1. reduced-density amorphous InGaZnO$_4$ (ρ = 4.75 g cm⁻³), O atom (bonded to 1 In, 1 Ga and 1 Zn at 1.80 to 2.13 Å), defect-free, quenched sample 3: HSE06 on r2SCAN geometries (remark: such values missed their lab check; a learned potential made the glass) ¹⁷O QCC (C_Q) 5.95 MHz